Calculations on Li replacing Ga in MAX-phase niobium gallium carbide (sublattice concentration 1/8) with PBEsol yield a ΔE_sub of 1.54 eV.
Calculations on Pb replacing Si in rutile-type silica (sublattice concentration 1/16) with r²SCAN+SOC (remark: doubtful: it includes the strain energy of another functional's geometry) yield a ΔE_sub of 9.31 eV.
With HSE06, we obtain for Hg replacing Na in Ag3 Hf1 Na1 S4 in No. 215 (sublattice concentration 1/4) (remark: doubtful: it includes the strain energy of another functional's geometry) a ΔE_sub of 3.17 eV.
With PET-OMat-S (machine-learned potential), we obtain for Se replacing Zn (site 1 of 8) in zinc sulfide in No. 156 (sublattice concentration 1/24) a ΔE_sub of 3.50 eV.